CH₃N* → CH₃* + N* on the Sc/Si-terminated ScSi(010) surface (lattice constants c < a < b) | rev-vdW-DF2 | breaking C-N bond distance at the TS 2.08 Å | magnitude of the imaginary frequency at the transition state in the rigid-slab approximation 545 cm-1 | transition-state net Bader charge of the adsorbate -1.81 e | zero-point vibrational energy correction to the forward reaction barrier -0.11 eV
dissociation of adsorbed HCN into adsorbed CH and N on the Cl-covered, Si-terminated NbSi₂(101̄2) surface (3.9 Cl nm⁻²), periodic surface cell of 1.53 square nanometres | rev-vdW-DF2 (remark: the barrier may be far too high, as the path may not begin at the reactant's lowest pose) | breaking C-N bond distance at the TS 1.79 Å | magnitude of the imaginary frequency at the transition state in the rigid-slab approximation 503 cm-1 | transition-state net Bader charge of the adsorbate -2.48 e | zero-point vibrational energy correction to the forward reaction barrier -0.09 eV